Calculated properties

- LiBeP in P4/nmm: r²SCAN+rVV10 incompressibility 65 GPa
- Cs4Te3Se in Cmmm: r²SCAN+rVV10 mass density 4.86 g cm⁻³, energy relative to competing phases 29 meV atom⁻¹, cohesive energy per atom 2.76 eV atom⁻¹